Computed values

Task: estimate the r2SCAN+rVV10 shifted to the HSE06 gap result for Mg2GeI6 (space group P-31m).
Answer: direct absorption onset at α = 1 μm⁻¹ 3.60 eV, calculated absorption threshold measured from the band-gap energy 0.19 eV, direct absorption onset at α = 10 μm⁻¹ 3.68 eV, direct-transition absorption coefficient α(589 nm) 0.00 per μm and photovoltaic efficiency limit of a 0.5 μm film from direct optical transitions 0.9 %

Task: estimate the r2SCAN+rVV10 shifted to the HSE06 gap result for Na2HgOCl2 (space group Cmcm).
Answer: direct absorption onset at α = 1 μm⁻¹ 4.93 eV, calculated absorption threshold measured from the band-gap energy 0.37 eV, direct absorption onset at α = 10 μm⁻¹ 5.70 eV, direct-transition absorption coefficient α(589 nm) 0.00 per μm and photovoltaic efficiency limit of a 0.5 μm film from direct optical transitions 0.0 %

Q: What does r2SCAN shifted to the HSE06 gap give for F₆TcZn (space group R3̄)?
A: The direct absorption onset at α = 1 μm⁻¹ is 5.46 eV, the calculated absorption threshold measured from the band-gap energy is 1.27 eV, the direct absorption onset at α = 10 μm⁻¹ is 6.40 eV, the direct-transition absorption coefficient α(589 nm) is 0.00 per μm and the photovoltaic efficiency limit of a 0.5 μm film from direct optical transitions is 0.0 %.

Task: estimate the r2SCAN+U shifted to the HSE06 gap result for F₅OV₂ (space group Pc).
Answer: direct absorption onset at α = 1 μm⁻¹ 2.85 eV, calculated absorption threshold measured from the band-gap energy 0.19 eV, direct absorption onset at α = 10 μm⁻¹ 3.10 eV, direct-transition absorption coefficient α(589 nm) 0.00 per μm and photovoltaic efficiency limit of a 0.5 μm film from direct optical transitions 5.8 %

Task: estimate the r2SCAN shifted to the HSE06 gap result for O₃Sc₂ (space group R3̄c).
Answer: direct absorption onset at α = 1 μm⁻¹ 6.18 eV, calculated absorption threshold measured from the band-gap energy 0.15 eV, direct absorption onset at α = 10 μm⁻¹ 6.25 eV, direct-transition absorption coefficient α(589 nm) 0.00 per μm and photovoltaic efficiency limit of a 0.5 μm film from direct optical transitions 0.0 %

Task: estimate the r2SCAN+U shifted to the HSE06 gap result for F₃FeK (space group Cmmm).
Answer: direct absorption onset at α = 1 μm⁻¹ 5.95 eV, calculated absorption threshold measured from the band-gap energy 2.11 eV, direct absorption onset at α = 10 μm⁻¹ 6.02 eV, direct-transition absorption coefficient α(589 nm) 0.00 per μm and photovoltaic efficiency limit of a 0.5 μm film from direct optical transitions 0.0 %

Q: What does r2SCAN+rVV10 shifted to the HSE06 gap give for Sc(NO3)2(OH)·3H2O (space group P-1)?
A: The direct absorption onset at α = 1 μm⁻¹ is 5.85 eV, the calculated absorption threshold measured from the band-gap energy is 0.25 eV, the direct absorption onset at α = 10 μm⁻¹ is 6.60 eV, the direct-transition absorption coefficient α(589 nm) is 0.00 per μm and the photovoltaic efficiency limit of a 0.5 μm film from direct optical transitions is 0.0 %.

Q: What does r2SCAN+rVV10 shifted to the HSE06 gap give for CsCaInCl6 (space group P312)?
A: The direct absorption onset at α = 1 μm⁻¹ is 5.51 eV, the calculated absorption threshold measured from the band-gap energy is 0.15 eV, the direct absorption onset at α = 10 μm⁻¹ is 5.70 eV, the direct-transition absorption coefficient α(589 nm) is 0.00 per μm and the photovoltaic efficiency limit of a 0.5 μm film from direct optical transitions is 0.0 %.

Q: What does r2SCAN shifted to the HSE06 gap give for Rb2KIrF6 (space group C2/m)?
A: The direct absorption onset at α = 1 μm⁻¹ is 5.03 eV, the calculated absorption threshold measured from the band-gap energy is 0.25 eV, the direct absorption onset at α = 10 μm⁻¹ is 9.09 eV, the direct-transition absorption coefficient α(589 nm) is 0.00 per μm and the photovoltaic efficiency limit of a 0.5 μm film from direct optical transitions is 0.0 %.

Task: estimate the r2SCAN+rVV10 shifted to the HSE06 gap result for BrHTeTh (space group R3m).
Answer: direct absorption onset at α = 1 μm⁻¹ 2.80 eV, calculated absorption threshold measured from the band-gap energy 0.22 eV, direct absorption onset at α = 10 μm⁻¹ 2.82 eV, direct-transition absorption coefficient α(589 nm) 0.00 per μm and photovoltaic efficiency limit of a 0.5 μm film from direct optical transitions 6.5 %

Task: estimate the r2SCAN+rVV10 shifted to the HSE06 gap result for Rb2TlNpBr6 (space group P21/c).
Answer: direct absorption onset at α = 1 μm⁻¹ 4.47 eV, calculated absorption threshold measured from the band-gap energy 0.83 eV, direct absorption onset at α = 10 μm⁻¹ 4.75 eV, direct-transition absorption coefficient α(589 nm) 0.00 per μm and photovoltaic efficiency limit of a 0.5 μm film from direct optical transitions 0.1 %

Q: What does r2SCAN+rVV10 shifted to the HSE06 gap give for C18H19NO (space group P-1)?
A: The direct absorption onset at α = 1 μm⁻¹ is 4.19 eV, the calculated absorption threshold measured from the band-gap energy is 0.10 eV, the direct absorption onset at α = 10 μm⁻¹ is 4.24 eV, the direct-transition absorption coefficient α(589 nm) is 0.00 per μm and the photovoltaic efficiency limit of a 0.5 μm film from direct optical transitions is 0.0 %.

Task: estimate the r2SCAN+rVV10 shifted to the HSE06 gap result for CeCl₄H₂Y (space group P6̄m2).
Answer: direct absorption onset at α = 1 μm⁻¹ 4.16 eV, calculated absorption threshold measured from the band-gap energy 0.02 eV, direct absorption onset at α = 10 μm⁻¹ 4.17 eV, direct-transition absorption coefficient α(589 nm) 0.00 per μm and photovoltaic efficiency limit of a 0.5 μm film from direct optical transitions 0.0 %

Task: estimate the r2SCAN+rVV10 shifted to the HSE06 gap result for KRbSSe₂Si (space group C2/m).
Answer: direct absorption onset at α = 1 μm⁻¹ 3.96 eV, calculated absorption threshold measured from the band-gap energy 0.50 eV, direct absorption onset at α = 10 μm⁻¹ 4.40 eV, direct-transition absorption coefficient α(589 nm) 0.00 per μm and photovoltaic efficiency limit of a 0.5 μm film from direct optical transitions 0.2 %

Q: What does r2SCAN shifted to the HSE06 gap give for siliceous ferrierite (O₂Si) (space group Immm)?
A: The direct absorption onset at α = 1 μm⁻¹ is 9.19 eV, the calculated absorption threshold measured from the band-gap energy is 1.71 eV, the direct absorption onset at α = 10 μm⁻¹ is 9.50 eV, the direct-transition absorption coefficient α(589 nm) is 0.00 per μm and the photovoltaic efficiency limit of a 0.5 μm film from direct optical transitions is 0.0 %.

Task: estimate the r2SCAN shifted to the HSE06 gap result for FeH₆MgRb₂ (space group P3̄m1).
Answer: direct absorption onset at α = 1 μm⁻¹ 3.81 eV, calculated absorption threshold measured from the band-gap energy 0.11 eV, direct absorption onset at α = 10 μm⁻¹ 4.03 eV, direct-transition absorption coefficient α(589 nm) 0.00 per μm and photovoltaic efficiency limit of a 0.5 μm film from direct optical transitions 0.3 %